Simulation summary

Task: estimate the optB88-vdW//r²SCAN+rVV10 result for (cyclopentadienyl)tris(dimethylamido)hafnium adsorbed on a full inhibitor layer of acetic acid (bound by AcOH → C2H3O2* + ½ H2; 6.7 per nm²) on bare copper(111) (in-plane cell area 1.48 nm²) (remark: not checked against measurements).
Answer: molecular adsorption energy (negative if bound) -0.77 eV

Task: estimate the HSE06 result for near-interfacial V_O defect containing 2 added H atoms, a-HfO2 on a-InGaZn4O7 (a-HfO2 side of interface 1, d = 0.2 Å) (remark: one site in one model; shallow levels aren't counted; the passivant doesn't stay bonded at the defect; the defect moves or rebonds away from this site).
Answer: stable charge across the gap of amorphous InGaZn4O7 4 e

Q: What does optB88-vdW//rev-vdW-DF2 give for the elementary step C2H5* + * → CH3* + CH2* on Si-terminated NiSi2(111) (remark: not checked against measurements)?
A: The reaction energy (each species adsorbed separately) is 0.45 eV.

Q: What does optB88-vdW//r²SCAN+rVV10 give for the reaction O-H* + Ru(tmm)(CO)3 → O-Ru(CO)3(tmm·H)* (Ru(tmm)(CO)3 = tricarbonyl(trimethylenemethane)ruthenium) at a full inhibitor layer of methanesulfonic acid (bound by MeSO3H + OH* → CH3SO3* + H2O; 3.4 per nm²), less one molecule per cell, on OH-terminated amorphous SiO2 (4.1 OH nm⁻²) (in-plane cell area 1.45 nm²) (remark: not checked against measurements; one patch of a glass that a learned potential made; the slab has a lower form)?
A: The reaction energy (from the separated reactants to the adsorbed products) is -0.34 eV.

Task: estimate the optB88-vdW//r²SCAN+rVV10 result for the reaction Mo(NtBu)2(NMe2)2 → Mo(NtBu)2(NMe2)* + NMe2* (Mo(NtBu)2(NMe2)2 = bis(tert-butylimido)bis(dimethylamido)molybdenum) at a full inhibitor layer of trimethoxy(propyl)silane (bound by Si(nPr)(OMe)3 → SiC5H13O2* + CH2O* + ½ H2; 2.0 per nm²) on bare tungsten(110) (in-plane cell area 1.48 nm²) (remark: not checked against measurements; the inhibitors move aside, over an unknown barrier).
Answer: transition-state energy (relative to the separated reactants) 2.35 eV, activation barrier (from the adsorbed state) 3.52 eV and shift of the transition-state energy by the inhibitor (inhibited less uninhibited surface, each at its best site) 7.15 eV

Task: estimate the transition-state theory on r²SCAN+rVV10 result for the reaction [C2H2N3]H* + MoCl5 → [C2H2N3]MoCl4* + HCl at a full inhibitor layer of 1,2,4-triazole (bound by triazole + OH* → C2H2N3* + H2O; 2.7 per nm²) on amorphous Al2O3 with 7.2 OH per nm² (1.11 nm² cell, gas at 10 Pa) (remark: not checked against measurements; one patch of a glass that a learned potential made; the slab has a lower form; with estimated vibrations).
Answer: log10 of the prefactor of the reaction from the adsorbed state in s⁻¹ (400 °C) 13.2 and log10 of the rate constant of the reaction from the adsorbed state in s⁻¹ (400 °C) -8.6

Q: What does HSE06-D3(BJ)//r²SCAN+rVV10 give for the reaction SiH2* → SiH* + H* (decomposition of an adsorbed fragment; the group's H moves to a surface Ge atom that is bonded to its site) bridging neighbouring atoms of two dimers in one row (Ge and Sn) on Ge(001)-(2×1), bare except at the reaction site (in-plane supercell area 2.56 nm²) (remark: not checked against measurements; the initial surface has a lower form; the surface rearranged as it relaxed)?
A: The reaction energy (to the product, at the best site found) is -0.23 eV.

Q: What does HSE06 give for the N–vacancy complex (N_O–Vac_O) in HfSiO4 (space group I41/amd) (charge +2, spin 1/2, about Cs symmetry, nucleus: O with 1 Si at 1.63 Å and 2 Hf at 2.14 to 2.19 Å, 2.95 Å from the atom with the most spin, mean of 2 alike) (remark: the sign means little, as η is near 1)?
A: The quadrupole coupling eQVzz/h of ¹⁷O is -2.67 MHz and the field-gradient asymmetry η is 0.96.

Q: What does r²SCAN+rVV10 give for the reaction Ge-H* + Sn(NMe2)4 → Ge-Sn(NMe2)3* + HNMe2 (ligand exchange on a hydrogen-ended surface) on H-passivated Ge(100)-(2×1), each dimer atom bonded to one H (in-plane supercell area 1.28 nm²)?
A: The length of the new Sn-Ge bond in the product is 2.62 Å.

Q: What does RPBE give for B2 RuSi (remark: not checked against measurements)?
A: The ballistic conductance per area (across the (001) plane) is 0.446 ×10¹⁵ S/m², the ballistic conductance per area (across the (110) plane) is 0.443 ×10¹⁵ S/m², the ballistic conductance per area (across the (111) plane) is 0.448 ×10¹⁵ S/m² and the ballistic conductance per area (mean over all planes) is 0.445 ×10¹⁵ S/m².

Q: What does r²SCAN-D4//ωB97X-D3(BJ) give for the gas-phase dissociation Ta(vinyl)Cl4 → Ta(vinyl)Cl3 + Cl (remark: not checked against measurements)?
A: The bond dissociation energy at 0 K is 3.82 eV.

Task: estimate the one-shot HSE06 on r²SCAN+rVV10 orbitals and geometries result for a free-standing (111) film of 5 cation layers cut from monoclinic (P21/c) ZrO2 (1×2 cell, bare) (remark: not checked against measurements; the k-mesh can miss a band edge).
Answer: ionisation energy (mean of both faces) 7.86 eV, electron affinity (mean of both faces) 2.43 eV and calculated band gap (counting any surface states) 5.42 eV

Task: estimate the PW6B95-D3(BJ)//ωB97X-D3(BJ) result for the gas-phase reaction SiCl(CH3)3 + cyclo[NHSiH2NHSiH2] → Si(CH3)3(cyclo[NSiH2NHSiH2]) + HCl (second reactant: a molecular model of a silazane ring of two Si; surface modeled: silicon nitride) (remark: not checked against measurements; a structure keeps a stray imaginary mode).
Answer: activation enthalpy at 298 K (from separated reactants, singlet path) 104.6 kJ/mol

Task: estimate the r2SCAN result for an In atom (bonded to 4 O and 1 H; to 6 O without the defect; 1.93 Å from the defect) at an O vacancy holding two H (charge 0; as two H on metals; the missing O was bonded to 2 In and 2 Zn; nearest metals Zn at 2.1 Å, In at 2.2 Å, Zn at 2.6 Å, In at 3.2 Å and Ga at 3.4 Å) in InGaZnO4 (amorphous, low density, 5.24 g/cm³) (remark: such values missed their lab check, which had only other elements; a learned potential made the glass; includes a lasting rearrangement of the glass; the sign means little, as η is near 1).
Answer: quadrupole coupling C_Q of ¹¹⁵In -194 MHz and field-gradient asymmetry η 0.90

Task: estimate the PBEsol result for randomly placed interstitial C atoms in TiSi2 (space group Fddd) (concentration of 11.9 per 100 host sites) (remark: a cell changed shape, which a film might not allow).
Answer: root-mean-square displacement of the atoms from their lattice sites 0.23 Å, largest principal strain against the perfect crystal at equal volume (in any cell, uncertain by up to 2 points) 6.3 %, mean number of Si neighbors of an interstitial 3.9 and mean number of Ti neighbors of an interstitial 1.2

Q: What does r²SCAN-D4//ωB97X-D3(BJ) give for the gas-phase ion-pair formation e⁻ + In(O2CH)3 → In(O2CH)2⁺ + O2CH⁻ + e⁻ (remark: not checked against measurements)?
A: The thermochemical threshold energy at 0 K is 8.21 eV.

Q: What does r2SCAN give for an In atom (bonded to 6 O; 3.97 Å from the defect) at interstitial H (charge -1; as H on metal; nearest metals In at 1.9 Å, In at 2.0 Å, In at 2.7 Å, In at 2.9 Å and In at 3.4 Å) in In-Zn-O in the amorphous phase (In:Zn at. ratio 5:1) (remark: such values missed their lab check, which had only other elements; a learned potential made the glass; usually not the lowest form at this charge; includes a lasting rearrangement of the glass)?
A: The quadrupole coupling C_Q of ¹¹⁵In is -114 MHz and the field-gradient asymmetry η is 0.67.

Task: estimate the r²SCAN+rVV10//rev-vdW-DF2 result for dissociation of adsorbed SiClI into SiI* and Cl* on Si-terminated t-MoSi2(112) (tetragonal) (remark: not checked against measurements; the surface itself rearranges).
Answer: reaction energy (each species adsorbed separately) -0.36 eV

Q: What does LC-ωPBE-D3(BJ)/SMD//B3LYP-D4 give for the aqueous cleavage of the Si-O bond of Si(OSi(OH)3)F2-OSi(OH)3 (a cluster model of SiO2) by water (3 further explicit waters, in pure water, associative path) (remark: this method missed its lab check)?
A: The Gibbs energy of the reactant complex relative to the separated reactants (25 °C) is -1.2 kJ/mol, the Gibbs energy of the first transition state relative to the separated reactants (Si-O forms, 25 °C) is 22.3 kJ/mol, the Gibbs energy of the first intermediate relative to the separated reactants (adduct, 25 °C) is 21.0 kJ/mol, the Gibbs energy of the second intermediate relative to the separated reactants (adduct, 25 °C) is 28.0 kJ/mol, the Gibbs energy of the third transition state relative to the separated reactants (Si-O breaks and H transfer, 25 °C) is 36.8 kJ/mol and the Gibbs energy of the product complex relative to the separated reactants (25 °C) is 10.5 kJ/mol.

Task: estimate the harmonic free energies on rev-vdW-DF2 result for NH3 on Ni-terminated delta-Ni2Si(100), cell setting b < a < c (slab cell with a surface area of 1.05 nm²) (remark: not checked against measurements; rough, and ignores reactions).
Answer: equilibrium coverage (200 °C, under 10 Pa of NH3) 1.0 per nm², equilibrium coverage (300 °C, under 10 Pa of NH3) 0.0 per nm² and equilibrium coverage (400 °C, under 10 Pa of NH3) 0.0 per nm²

Q: What does optB88-vdW//rev-vdW-DF2 give for the decomposition of adsorbed Ta(NH3)Cl4 to adsorbed Ta(NH3)Cl3 and adsorbed Cl on the nitrogen-terminated (10-11) face of ε-TaN (remark: this method puts whole depositions too far uphill)?
A: The reaction energy (each species adsorbed separately) is -1.05 eV.

Task: estimate the PBEsol result for O diffusion in bulk Rh (remark: the same calculation in r2SCAN missed its lab check).
Answer: migration barrier of the interstitial O 1.48 eV

Q: What does r2SCAN give for an O atom (bonded to 2 Ga and 1 Zn; 3.17 Å from the defect) at an O vacancy holding one H (charge -1; as H on metal; the missing O was bonded to 1 In and 2 Zn; nearest metals Zn at 1.9 Å, Zn at 2.3 Å, Zn at 2.9 Å, In at 2.9 Å and Zn at 3.3 Å) in a-In–Ga–Zn–O with cation ratio In:Ga:Zn = 1:1:2 (remark: not checked against measurements; a learned potential made the glass; it may ionize in a larger cell; metals trap two of the electrons, and in HSE06 such forms are almost never as stable as charge +1; includes a lasting rearrangement of the glass; without the cell's charged background, about 0.2 eV higher per unit of positive charge; with the core hole its sign may differ)?
A: The initial-state O 1s binding-energy shift (relative to its element's mean in the defect-free film) is 0.23 eV and the initial-state O 1s binding-energy shift (relative to the same atom without the defect) is -0.03 eV.

Task: estimate the rev-vdW-DF2 result for an adlayer of CH3C on Co/Si-terminated CoSi2(110) (1.21 nm² cell) (remark: not checked against measurements; the surface itself rearranges; a forced packing, past saturation).
Answer: mean formation energy per adsorbate (10.7 per nm², against CH4(g) and H2(g)) 2.58 eV